DFT results

[optPBE-vdW] CrIr₃ (Pm-3m): energy of formation = -0.21 eV per atom